Computed values

[r2SCAN meta-GGA] GaOSc4 (Cmcm): mean interband ε2 from 800 to 2500 nm = 24
[r2SCAN meta-GGA] BCo4P3 (Pm): mean interband ε2 from 800 to 2500 nm = 9.4
[r2SCAN meta-GGA] CrZnZr2 (P4/mmm): mean interband ε2 from 800 to 2500 nm = 31
[r2SCAN meta-GGA] FeNi9Ta2 (P4/mmm): mean interband ε2 from 800 to 2500 nm = 37
[r2SCAN meta-GGA] NiPd4Ag (P4/mmm): mean interband ε2 from 800 to 2500 nm = 45
[r2SCAN meta-GGA] CePa8 (I4/mmm): mean interband ε2 from 800 to 2500 nm = 59
[r2SCAN meta-GGA] Ca3Pt2Sn4 (C2/m): mean interband ε2 from 800 to 2500 nm = 31
[r2SCAN meta-GGA] Si4V3Zr2 (P21/c): mean interband ε2 from 800 to 2500 nm = 38
[r2SCAN meta-GGA] As3Ca2Ir4Zn (P-4m2): mean interband ε2 from 800 to 2500 nm = 31
[r2SCAN meta-GGA] Hf5InS8 (C2/m): mean interband ε2 from 800 to 2500 nm = 18
[r2SCAN meta-GGA] Sc3RhPtGa3Ge (P-6): mean interband ε2 from 800 to 2500 nm = 24
[r2SCAN meta-GGA] Ga3IrRh2Ti3 (P-62m): mean interband ε2 from 800 to 2500 nm = 22
[r2SCAN meta-GGA] CuGa3Ti2 (Cm): mean interband ε2 from 800 to 2500 nm = 34
[r2SCAN meta-GGA] Cu2MnSb (P4/mmm): mean interband ε2 from 800 to 2500 nm = 40
[r2SCAN meta-GGA] VRuIr (Cmcm): mean interband ε2 from 800 to 2500 nm = 63
[r2SCAN meta-GGA] NbPt3Zn2 (P4/mmm): mean interband ε2 from 800 to 2500 nm = 36